At the LAK on r2SCAN geometries level, an O atom (bonded to 1 In and 2 Ga; 2.88 Å from the defect) at interstitial H (charge -1; as H on metal; nearest metals Ga at 1.7 Å, In at 2.1 Å, Ga at 2.5 Å, Ga at 3.1 Å and Ga at 3.4 Å) in a-InGaO (In:Ga = 1:2) (remark: such values missed their lab check; a learned potential made the glass; usually not the lowest form at this charge) shows a ¹⁷O quadrupole coupling C_Q (eQV_zz/h) of 5.15 MHz.

At the HSE06 on r2SCAN geometries level, an O atom (bonded to 1 Ga and 2 Zn; 3.36 Å from the defect) at interstitial H (charge +1; as a hydroxyl; nearest metals Ga at 2.4 Å, Zn at 2.6 Å, Ga at 3.2 Å, Zn at 3.4 Å and Zn at 3.6 Å) in a-GaZnO (Ga:Zn = 1:1) (remark: such values missed their lab check; a learned potential made the glass; includes a lasting rearrangement of the glass) shows a ¹⁷O quadrupole coupling C_Q (eQV_zz/h) of 4.57 MHz.

According to HSE06 on r2SCAN geometries, an O atom (bonded to 2 In and 2 Ga; 3.97 Å from the defect) at an O vacancy (charge 0; the missing O was bonded to 1 In and 2 Ga; nearest metals Ga at 1.5 Å, In at 2.1 Å, Ga at 2.1 Å, In at 3.0 Å and In at 3.5 Å) in amorphous In-Ga oxide (In:Ga = 2:1) (remark: such values missed their lab check; a learned potential made the glass; the sign means little, as η is near 1) has a ¹⁷O quadrupole coupling C_Q (eQV_zz/h) of 1.69 MHz.

At the LAK on r2SCAN geometries level, an O atom (bonded to 3 Ga at 1.89 to 1.97 Å) in a-GaZnO (Ga:Zn = 5:1) (defect-free quenched configuration #5) (remark: such values missed their lab check; a learned potential made the glass) shows a ¹⁷O quadrupole coupling C_Q (eQV_zz/h) of 5.21 MHz.

At the DFT-r2SCAN level, an O atom (bonded to 1 In and 2 Ga; 3.58 Å from the defect) at an O vacancy (charge +2; the missing O was bonded to 3 In; nearest metals In at 2.2 Å, In at 2.4 Å, In at 2.7 Å, Ga at 2.8 Å and Zn at 3.3 Å) in a-In–Ga–Zn–O with cation ratio In:Ga:Zn = 2:3:1 (remark: such values missed their lab check; a learned potential made the glass) shows a ¹⁷O quadrupole coupling C_Q (eQV_zz/h) of 4.12 MHz and a ηQ of 0.82.

According to HSE06 on r2SCAN geometries, an O atom (bonded to 3 Ga; 2.94 Å from the defect) at an O vacancy holding two H (charge +2; as one H on metal and a hydroxyl; the missing O was bonded to 2 Ga and 2 Zn; nearest metals Ga at 1.9 Å, Zn at 1.9 Å, Ga at 2.4 Å, Zn at 2.5 Å and Zn at 3.3 Å) in a-GaZnO (Ga:Zn = 2:1) (remark: such values missed their lab check; a learned potential made the glass) has a ¹⁷O quadrupole coupling C_Q (eQV_zz/h) of 6.20 MHz.

At the LAK on r2SCAN geometries level, an O atom (bonded to 3 In; 3.03 Å from the defect) at an O vacancy (charge 0; the missing O was bonded to 2 In and 2 Ga; nearest metals In at 2.0 Å, Ga at 2.0 Å, Ga at 2.4 Å, In at 2.9 Å and In at 3.4 Å) in a-InGaO (In:Ga = 1:1) (remark: such values missed their lab check; a learned potential made the glass) shows a ¹⁷O quadrupole coupling C_Q (eQV_zz/h) of 4.02 MHz.

According to LAK on r2SCAN geometries, an O atom (bonded to 4 In; 3.75 Å from the defect) at an O vacancy (charge +2; the missing O was bonded to 3 In; nearest metals In at 2.0 Å, In at 2.0 Å, In at 2.2 Å, In at 3.4 Å and In at 3.4 Å) in a-InZnO (In:Zn = 2:1) (remark: such values missed their lab check; a learned potential made the glass; the sign means little, as η is near 1) has a ¹⁷O quadrupole coupling C_Q (eQV_zz/h) of -2.19 MHz.

At the LAK on r2SCAN geometries level, an O atom (bonded to 1 In, 1 Ga and 1 Zn; 2.60 Å from the defect) at an O vacancy holding one H (charge +1; as H on metal; the missing O was bonded to 1 In, 1 Ga and 1 Zn; nearest metals Zn at 1.8 Å, In at 2.0 Å, Ga at 2.5 Å, Ga at 3.3 Å and In at 3.7 Å) in a-InGaZnO4 (cooling rate 3 K/ps) (remark: such values missed their lab check; a learned potential made the glass) shows a ¹⁷O quadrupole coupling C_Q (eQV_zz/h) of 3.21 MHz.

At the HSE06 on r2SCAN geometries level, an O atom (bonded to 4 In; 3.11 Å from the defect) at an O vacancy (charge 0; the missing O was bonded to 4 In; nearest metals In at 1.7 Å, In at 2.2 Å, In at 2.4 Å, In at 2.8 Å and In at 3.3 Å) in a-InGaO (In:Ga = 3:1) (remark: such values missed their lab check; a learned potential made the glass; it may ionize in a larger cell) shows a ¹⁷O quadrupole coupling C_Q (eQV_zz/h) of 3.81 MHz.

At the LAK on r2SCAN geometries level, an O atom (bonded to 3 In; 3.18 Å from the defect) at interstitial H (charge -1; as H on metal; nearest metals Zn at 1.7 Å, In at 1.8 Å, Ga at 2.8 Å, In at 3.3 Å and In at 3.4 Å) in a-In–Ga–Zn–O with cation ratio In:Ga:Zn = 4:1:1 (remark: such values missed their lab check; a learned potential made the glass; usually not the lowest form at this charge) shows a ¹⁷O quadrupole coupling C_Q (eQV_zz/h) of 5.09 MHz.

According to DFT-r2SCAN, an O atom (bonded to 1 In and 3 Zn; 3.43 Å from the defect) at an O vacancy (charge 0; the missing O was bonded to 1 In, 1 Ga and 2 Zn; nearest metals In at 1.6 Å, Ga at 1.9 Å, Zn at 2.1 Å, Zn at 2.1 Å and Zn at 3.5 Å) in amorphous In-Ga-Zn oxide (In:Ga:Zn = 1:3:6) (remark: such values missed their lab check; a learned potential made the glass) has a ¹⁷O quadrupole coupling C_Q (eQV_zz/h) of 1.97 MHz and a ηQ of 0.17.

At the HSE06 on r2SCAN geometries level, an O atom (bonded to 1 Ga and 2 Zn; to 1 Ga and 3 Zn without the defect; 3.26 Å from the defect) at an O vacancy holding two H (charge 0; as two H on metals; the missing O was bonded to 2 Ga and 1 Zn; nearest metals Ga at 1.8 Å, Zn at 2.0 Å, Ga at 2.8 Å, Zn at 3.2 Å and Zn at 3.3 Å) in amorphous Ga-Zn oxide (Ga:Zn = 1:5) (remark: such values missed their lab check; a learned potential made the glass; includes a lasting rearrangement of the glass) shows a ¹⁷O quadrupole coupling C_Q (eQV_zz/h) of 3.03 MHz.

At the DFT-r2SCAN level, an O atom (bonded to 3 Ga; 2.71 Å from the defect) at an O vacancy holding one H (charge +1; as H on metal; the missing O was bonded to 1 In and 2 Ga; nearest metals Ga at 1.6 Å, Ga at 2.0 Å, In at 2.5 Å, Ga at 3.3 Å and Ga at 3.6 Å) in amorphous In-Ga oxide (In:Ga = 1:5) (remark: such values missed their lab check; a learned potential made the glass) shows a ¹⁷O quadrupole coupling C_Q (eQV_zz/h) of 4.38 MHz and a ηQ of 0.09.

At the DFT-r2SCAN level, an O atom (bonded to 2 Ga and 1 Zn; 3.06 Å from the defect) at an O vacancy (charge +2; the missing O was bonded to 1 In, 2 Ga and 1 Zn; nearest metals In at 2.4 Å, Ga at 2.5 Å, Zn at 2.7 Å, Ga at 2.8 Å and Zn at 3.2 Å) in a-In–Ga–Zn–O with cation ratio In:Ga:Zn = 1:4:1 (remark: such values missed their lab check; a learned potential made the glass; includes a lasting rearrangement of the glass) shows a ¹⁷O quadrupole coupling C_Q (eQV_zz/h) of 5.37 MHz and a ηQ of 0.53.

At the r2SCAN with semicore states level, an O atom (bonded to 2 In and 2 Zn at 2.00 to 2.50 Å) in a-InZnO (In:Zn = 5:1) (defect-free quenched configuration #7) (remark: such values missed their lab check; a learned potential made the glass) shows a ¹⁷O quadrupole coupling C_Q (eQV_zz/h) of 2.63 MHz.

At the r2SCAN with semicore states level, an O atom (bonded to 2 In and 2 Ga at 1.92 to 2.30 Å) in a-In–Ga–Zn–O with cation ratio In:Ga:Zn = 3:2:1 (defect-free quenched configuration #5) (remark: such values missed their lab check; a learned potential made the glass) shows a ¹⁷O quadrupole coupling C_Q (eQV_zz/h) of -1.45 MHz.

According to LAK on r2SCAN geometries, an O atom (bonded to 1 In and 3 Zn; 3.38 Å from the defect) at an O vacancy holding one H (charge -1; as H on metal; the missing O was bonded to 1 In, 1 Ga and 1 Zn; nearest metals Zn at 1.7 Å, Ga at 1.7 Å, In at 2.3 Å, In at 2.8 Å and Zn at 3.2 Å) in a-In–Ga–Zn–O with cation ratio In:Ga:Zn = 2:1:3 (remark: such values missed their lab check; a learned potential made the glass; it may ionize in a larger cell; metals trap two of the electrons, and in HSE06 such forms are almost never as stable as charge +1) has a ¹⁷O quadrupole coupling C_Q (eQV_zz/h) of -1.58 MHz.

According to LAK on r2SCAN geometries, an O atom (bonded to 3 Ga; to 2 Ga without the defect; 2.75 Å from the defect) at interstitial H (charge -1; as H on metal; nearest metals Ga at 1.5 Å, Ga at 2.6 Å, Ga at 3.4 Å, Ga at 3.4 Å and Ga at 3.5 Å) in amorphous Ga2O3 (remark: such values missed their lab check; a learned potential made the glass; usually not the lowest form at this charge) has a ¹⁷O quadrupole coupling C_Q (eQV_zz/h) of 4.16 MHz.

At the HSE06 on r2SCAN geometries level, an O atom (bonded to 1 In and 3 Zn; 3.51 Å from the defect) at interstitial H (charge +1; as a hydroxyl; nearest metals Zn at 2.4 Å, In at 2.5 Å, Zn at 2.7 Å, In at 2.8 Å and Ga at 2.8 Å) in a-In–Ga–Zn–O with cation ratio In:Ga:Zn = 3:1:2 (remark: such values missed their lab check; a learned potential made the glass) shows a ¹⁷O quadrupole coupling C_Q (eQV_zz/h) of 2.61 MHz.

At the LAK on r2SCAN geometries level, an O atom (bonded to 2 In, 1 Ga and 1 Zn at 1.92 to 2.21 Å) in a-In–Ga–Zn–O with cation ratio In:Ga:Zn = 3:1:1 (defect-free quenched configuration #6) (remark: such values missed their lab check; a learned potential made the glass) shows a ¹⁷O quadrupole coupling C_Q (eQV_zz/h) of 1.59 MHz.

At the DFT-r2SCAN level, an O atom (bonded to 3 In; 2.55 Å from the defect) at interstitial H (charge -1; as H on metal; nearest metals In at 1.9 Å, In at 2.0 Å, In at 2.9 Å, In at 3.3 Å and In at 3.4 Å) in a-In2O3 (remark: such values missed their lab check; a learned potential made the glass; the structure isn't a minimum in HSE06; usually not the lowest form at this charge) shows a ¹⁷O quadrupole coupling C_Q (eQV_zz/h) of 4.43 MHz and a ηQ of 0.53.

At the LAK on r2SCAN geometries level, an O atom (bonded to 4 Zn; 2.94 Å from the defect) at an O vacancy holding two H (charge +2; as one H on metal and a hydroxyl; the missing O was bonded to 2 In and 2 Zn; nearest metals Zn at 1.9 Å, Zn at 1.9 Å, In at 2.6 Å, In at 2.9 Å and Zn at 3.3 Å) in a-InZnO (In:Zn = 1:5) (remark: such values missed their lab check; a learned potential made the glass) shows a ¹⁷O quadrupole coupling C_Q (eQV_zz/h) of -2.30 MHz.